Simulation summary

tetragonal Zr6Ti4AgAu (I4/mmm); r²SCAN; lowest optical phonon at the zone centre (negative if imaginary) 65.67 cm⁻¹
orthorhombic ScIrGa2 (Cmcm); HISS (remark: without LO-TO splitting); top optical phonon 236 cm⁻¹
cubic Ba2LuPO6 (Fm-3m); GGA-PBEsol; volume 12 Å³ per atom
tetragonal Ca2GeSiN4 (I-4); HSE06+BSE; refractive index at 589 nm with excitons 2.340
Cd2Zn3Se5 (R3m); GGA-PBEsol; lowest optical phonon at the zone centre (negative if imaginary) 26.52 cm⁻¹; mean lattice thermal conductivity at 300 K 4.629 W/(m K); lattice thermal conductivity across the c axis at 300 K 5.254 W/(m K); mean lattice thermal conductivity at 300 K with a single isotope of each element 4.747 W/(m K)
tetragonal GaBP2 (P-4m2), ε_[100] = +0.8%, uniaxial; HSE; theoretical band gap 1.2 eV
orthorhombic W3Rh5 (Amm2), under 6 GPa pressure; HSE; volume 14 Å³ per atom
tetragonal NaScO2 (I41/amd); r2SCANh; theoretical band gap 5.0 eV
trigonal RuCu3Ni2 (P3m1); GGA-PBEsol; bulk modulus 209 GPa
MgSe2 (Pnnm); HSE; theoretical band gap 2.1 eV
monoclinic KNa2SbSeS3 (Cm); PET-OMAD-S+D3(BJ) (machine-learned potential); volume 23 Å³ per atom
orthorhombic Ca2RhNiZn (Imm2); GGA-PBEsol; density of states within about 0.2 eV of the Fermi level 0.454 states/eV per atom; shear modulus (Hill average) 33.51 GPa; Young's modulus (Hill average) 87.62 GPa; Poisson's ratio (Hill average) 0.307; longitudinal speed of sound in a polycrystal 4.737 km/s; transverse speed of sound in a polycrystal 2.498 km/s
rhombohedral K2LiSb (R3m); GGA-PBEsol; bulk modulus 12 GPa
CsRbH2 (R3m); HSE; elastic constant C13 3.41 GPa; elastic constant C33 28.26 GPa; elastic constant C44 5.59 GPa; Poisson's ratio (Hill average) 0.233; longitudinal speed of sound in a polycrystal 2.542 km/s; transverse speed of sound in a polycrystal 1.499 km/s
Sr2PdPtAg2Ge4 (C222); r2SCAN+rVV10; density of states within about 0.4 eV of the Fermi level 0.431 states/eV per atom
orthorhombic AlB4N5 (Imm2), under 12 GPa pressure; WC; volume 7 Å³ per atom